Computed values

With PBEsol ΔSCF on r2SCAN+rVV10 geometries, we obtain for a surface Ti atom (bonded to 7 Si, and to O of the adsorbate; 0.1 Å above the adsorbate-free surface's top heavy atom; one of 2 alike) beside intact adsorbed RuO4 on clean C54 TiSi₂(001) surface (at a coverage of 0.64/nm²) (remark: its lab check passed, but had no case like this; the thin slab distorts; the surface is metastable, as it has a lower form; partly dissociated, with a bond stretched by over 18%; at best metastable, as a reacted form is lower; a bond of the surface opens) a core-level Ti 2p3/2 binding-energy shift (relative to the substrate's own line) of 0.75 eV.

Calculations on a surface Ti atom (bonded to 5 N, and to Cl of the adsorbate; 0.1 Å above the adsorbate-free surface's top heavy atom; one of 2 alike) beside the adsorbed product of the step MoO2Cl* → MoO2* + Cl* (earlier: MoO2Cl2 dissociates at its bond to Cl) on bare TiN (100) substrate (at a coverage of 0.86/nm²) with RPBE ΔSCF on r2SCAN+rVV10 geometries (remark: its lab check passed, but had no case like this; the product may have lower forms) yield a core-level Ti 2p3/2 binding-energy shift (relative to the substrate's own line) of 0.54 eV.